Simulation summary

DFT-LDA run on Ni2SnS3 (P-3m1, No. 164) finished: average DOS within approximately ±0.4 eV of the Fermi level = 0.568 states/eV per atom
r2SCAN meta-GGA run on Co10HfLa (Pmmm, No. 47), neutral La(i), 24-atom cell finished: average DOS within approximately ±0.4 eV of the Fermi level = 0.904 states/eV per atom, spin polarization ratio near the Fermi energy = -53.03 %, net magnetic moment of the simulation cell (spin only) = 28.54 μ_B, largest local magnetic moment (spin contribution) = 1.876 μ_B
r2SCAN meta-GGA run on AlB2-type zirconium diboride (P6/mmm, No. 191), Ru(Zr), 1 in 8 finished: average DOS within approximately ±0.4 eV of the Fermi level = 0.227 states/eV per atom
SOGGA11 run on Ti6Ba2O13 (C2/m, No. 12), Lu(Ti) (site 3 of 3), 1 in 12 finished: average DOS within approximately ±0.4 eV of the Fermi level = 0.323 states/eV per atom
vdW-DF-cx run on Sn2La2Sr (P4/mbm, No. 127) finished: average DOS within approximately ±0.4 eV of the Fermi level = 0.807 states/eV per atom
DFT-LDA run on Al4Pt2Ir (C2/m, No. 12) finished: average DOS within approximately ±0.4 eV of the Fermi level = 0.153 states/eV per atom
LDA (VWN) run on BiPd6Y (P4/mmm, No. 123) finished: average DOS within approximately ±0.4 eV of the Fermi level = 0.433 states/eV per atom
r2SCAN meta-GGA run on AuLuSi (P-6m2, No. 187), Ge(Si), 1 in 8 finished: average DOS within approximately ±0.4 eV of the Fermi level = 0.239 states/eV per atom